First-principles data

| Crystal | Symmetry | Functional | Remark | Mixing energy relative to Pd4Au4Bi and Pd4Cd4Bi in the I4/mmm structure [meV atom⁻¹] |
|---|---|---|---|---|
| Bi2AuCd7Pd8 | C2, #5 | HISS | doubtful: it includes the strain energy of another functional's geometry | -17.99 |